First-principles data

methylated a-SiO2 representing SiOCH, with surface densities of 2.8 nm⁻² for Si-CH3 and 1.4 nm⁻² for OH, tris(acetylacetonato)ruthenium adsorbed on a full inhibitor layer of bis(dimethylamino)dimethylsilane (bound by SiMe2(NMe2)2 + H* → SiC4H12N* + C2H7N; 0.7 per nm²), A = 1.45 nm² per cell / HSE06-D3(BJ)//r2SCAN+rVV10 (remark: not checked against measurements; crowded by its periodic images; one patch of a glass that a learned potential made; the slab may have a lower form) / molecular adsorption energy, E(surface + molecule) − E(surface) − E(molecule): -1.17 eV
OH/NH-covered β-Si3N4(0001), with 6.0 OH nm⁻² and 6.0 NH nm⁻², butanal adsorbed, A = 1.50 nm² per cell / optB88-vdW//r2SCAN+rVV10 (remark: not checked against measurements; the slab has a lower form) / molecular adsorption energy, E(surface + molecule) − E(surface) − E(molecule): -0.84 eV
clean tungsten (110) surface, (cyclopentadienyl)tris(dimethylamido)hafnium adsorbed on a full inhibitor layer of acetic acid (bound by AcOH → C2H3O2* + ½ H2; 7.4 per nm²), less one molecule per cell,, A = 1.48 nm² per cell / rev-vdW-DF2//r2SCAN+rVV10 (remark: not checked against measurements) / molecular adsorption energy, E(surface + molecule) − E(surface) − E(molecule): -0.42 eV
amorphous HfO2 surface with an OH density of 6.7 nm⁻², bis(ethylcyclopentadienyl)ruthenium adsorbed on a full inhibitor layer of 3-hexyne (bound by hexyne + H* → C6H11*; 2.5 per nm²), less one molecule per cell,, A = 1.19 nm² per cell / HSE06-D3(BJ)//r2SCAN+rVV10 (remark: not checked against measurements; crowded by its periodic images; one patch of a glass that a learned potential made) / molecular adsorption energy, E(surface + molecule) − E(surface) − E(molecule): -1.13 eV